DFT results

Compound, Symmetry, Case, lab value, Theory, Remark, Result
monoclinic tin sesquioxide (Sn2O3), P21/c, -, -, DFT (PBEsol), -, directionally averaged hole effective mass (harmonic mean) 1.576 mₑ
hexagonal tungsten trioxide, P6/mmm, uniaxial strain ε = -1% along [11-20], -, DFT (PBE), doubtful, directionally averaged hole effective mass (harmonic mean) 1.914 mₑ
ordered MoSe0.5S1.5, -, "freestanding sheet, uniaxial strain εxx = -1.6%, x ∥ shortest lattice vector", -, GFN1-xTB (tight binding), -, directionally averaged hole effective mass (harmonic mean) 1.452 mₑ; strain energy 2.044 meV atom⁻¹; uniaxial stress as force per unit width (positive for tension) -1.334 N/m
trigonal Se, P3221, +2.4% biaxial strain in the (0001) plane, "unstrained Se (trigonal, P3121): hole mass = 1.4 m_e (density-of-states)", DFT-LDA, -, directionally averaged hole effective mass (harmonic mean) 0.262 mₑ; strain energy 3.599 meV atom⁻¹; average of the two in-plane principal stresses (tension taken as positive) 0.976 GPa